Calculated properties

compound & case & theory & remark & result \\
\hline
amorphous indium gallium oxide with an atomic In:Ga ratio of 1:1 & O atom (bonded to 1 In and 2 Ga; 3.63 Å from the defect) at interstitial H (charge -1; as a hydroxyl; nearest metals In at 2.7 Å, In at 2.7 Å, Ga at 2.9 Å, In at 3.0 Å and In at 3.0 Å) & r2SCAN & such values missed their lab check; a learned potential made the glass; metals trap two of the electrons, and in HSE06 such forms are almost never as stable as charge +1 & ¹⁷O C_Q 5.87 MHz; electric-field-gradient (EFG) asymmetry η 0.30 \\
a-InGaZnO (In:Ga:Zn = 1:3:2) & O atom (bonded to 2 Ga and 1 Zn; 2.76 Å from the defect) at interstitial H (charge -1; as H on metal; nearest metals Ga at 1.5 Å, Zn at 2.5 Å, In at 2.5 Å, Ga at 3.0 Å and Zn at 3.4 Å) & r2SCAN & such values missed their lab check; a learned potential made the glass; usually not the lowest form at this charge & ¹⁷O C_Q 5.71 MHz; electric-field-gradient (EFG) asymmetry η 0.44 \\
low-density a-InGaZnO4 model with ρ = 4.75 g·cm⁻³ & O atom (bonded to 3 In and 1 Zn at 1.90 to 2.24 Å), non-defective cell, melt-quench realization 6 & r2SCAN with semicore states & such values missed their lab check; a learned potential made the glass & ¹⁷O C_Q 1.82 MHz \\
a-InGaZnO (In:Ga:Zn = 3:1:2) & O atom (bonded to 3 In; 2.70 Å from the defect) at an O vacancy holding two H (charge 0; as two H on metals; the missing O was bonded to 2 In and 1 Ga; nearest metals In at 1.8 Å, Ga at 2.1 Å, In at 2.4 Å, Ga at 3.1 Å and Zn at 3.4 Å) & LAK on r2SCAN geometries & such values missed their lab check; a learned potential made the glass; includes a lasting rearrangement of the glass & ¹⁷O C_Q 4.66 MHz \\
Ga2O3 with an amorphous structure & O atom (bonded to 4 Ga; 3.89 Å from the defect) at an O vacancy (charge 0; the missing O was bonded to 3 Ga; nearest metals Ga at 1.5 Å, Ga at 1.7 Å, Ga at 2.2 Å, Ga at 3.3 Å and Ga at 3.5 Å) & HSE06 on r2SCAN geometries & such values missed their lab check; a learned potential made the glass & ¹⁷O C_Q 2.54 MHz \\
a-InGaZnO (In:Ga:Zn = 1:2:1) & O atom (bonded to 1 In and 2 Ga at 1.86 to 2.06 Å), non-defective cell, melt-quench realization 4 & r2SCAN & such values missed their lab check; a learned potential made the glass & ¹⁷O C_Q 4.37 MHz; electric-field-gradient (EFG) asymmetry η 0.23 \\
amorphous In-Zn oxide (In:Zn = 1:1) & O atom (bonded to 3 In and 1 Zn at 1.98 to 2.38 Å), defect-free, quenched sample 2 & HSE06 on r2SCAN geometries & such values missed their lab check; a learned potential made the glass & ¹⁷O C_Q 3.23 MHz \\
a-InGaZnO (In:Ga:Zn = 2:1:1) & O atom (bonded to 2 In and 1 Zn; 3.04 Å from the defect) at an O vacancy holding two H (charge +2; as one H on metal and a hydroxyl; the missing O was bonded to 2 Ga and 1 Zn; nearest metals Ga at 1.8 Å, Ga at 1.9 Å, Zn at 2.1 Å, Ga at 2.5 Å and Ga at 3.7 Å) & LAK on r2SCAN geometries & such values missed their lab check; a learned potential made the glass & ¹⁷O C_Q 5.24 MHz \\
amorphous In-Ga-Zn oxide (In:Ga:Zn = 2:1:3) & O atom (bonded to 2 In and 1 Ga; 2.68 Å from the defect) at interstitial H (charge -1; as a hydroxyl; nearest metals Zn at 2.4 Å, Zn at 2.6 Å, In at 2.7 Å, In at 2.7 Å and Zn at 2.8 Å) & r2SCAN & such values missed their lab check; a learned potential made the glass; it may ionize in a larger cell; metals trap two of the electrons, and in HSE06 such forms are almost never as stable as charge +1; includes a lasting rearrangement of the glass & ¹⁷O C_Q 4.50 MHz; electric-field-gradient (EFG) asymmetry η 0.87 \\
amorphous gallium zinc oxide with an atomic Ga:Zn ratio of 1:2 & O atom (bonded to 4 Zn at 1.93 to 2.27 Å), non-defective cell, melt-quench realization 1 & r2SCAN & such values missed their lab check; a learned potential made the glass & ¹⁷O C_Q 5.02 MHz; electric-field-gradient (EFG) asymmetry η 0.28 \\
a-InGaZnO (In:Ga:Zn = 1:3:6) & O atom (bonded to 2 Ga and 1 Zn; 2.74 Å from the defect) at an O vacancy (charge 0; the missing O was bonded to 1 Ga and 3 Zn; nearest metals Ga at 1.6 Å, Zn at 1.6 Å, Zn at 1.9 Å, Zn at 2.5 Å and Zn at 3.3 Å) & LAK on r2SCAN geometries & such values missed their lab check; a learned potential made the glass; the sign means little, as η is near 1 & ¹⁷O C_Q 4.34 MHz \\
a-InGaZnO (In:Ga:Zn = 5:1:6) & O atom (bonded to 2 In and 2 Zn; 3.52 Å from the defect) at an O vacancy (charge 0; the missing O was bonded to 1 In and 3 Zn; nearest metals In at 1.5 Å, Zn at 1.5 Å, Zn at 2.4 Å, Zn at 2.9 Å and In at 3.5 Å) & HSE06 on r2SCAN geometries & such values missed their lab check; a learned potential made the glass; it may ionize in a larger cell & ¹⁷O C_Q 3.08 MHz \\
amorphous indium zinc oxide with an atomic In:Zn ratio of 1:2 & O atom (bonded to 3 In and 1 Zn; 3.75 Å from the defect) at an O vacancy (charge +2; the missing O was bonded to 3 In and 1 Zn; nearest metals In at 2.3 Å, Zn at 2.5 Å, In at 2.7 Å, In at 3.2 Å and In at 3.3 Å) & LAK on r2SCAN geometries & such values missed their lab check; a learned potential made the glass & ¹⁷O C_Q 4.45 MHz \\
a-InGaZnO (In:Ga:Zn = 5:1:3) & O atom (bonded to 1 In and 2 Ga; 2.63 Å from the defect) at interstitial H (charge -1; as H on metal; nearest metals Zn at 1.7 Å, Ga at 1.7 Å, Zn at 2.8 Å, Zn at 2.9 Å and Ga at 3.1 Å) & r2SCAN & such values missed their lab check; a learned potential made the glass; usually not the lowest form at this charge; includes a lasting rearrangement of the glass & ¹⁷O C_Q 4.75 MHz; electric-field-gradient (EFG) asymmetry η 0.24 \\
a-InGaZnO (In:Ga:Zn = 1:1:4) & O atom (bonded to 4 Zn at 1.86 to 2.36 Å), non-defective cell, melt-quench realization 2 & HSE06 on r2SCAN geometries & such values missed their lab check; a learned potential made the glass & ¹⁷O C_Q -2.45 MHz \\